Computed values

compound & theory & work of separation [J/m²] & shortest distance across [Å] & interface dipole [eV] \\
\hline
F-43m InAs(110) on P-4m2 InGaSb2(112) [zincblende (110)], fit 2 & r2SCAN+rVV10 & 1.28 & 2.48 & 0.10 \\
hexagonal MgTe(11-20) on top of orthorhombic antiperovskite Ba3GeO(010) & r2SCAN+rVV10 & 0.86 & 1.90 & 1.38 \\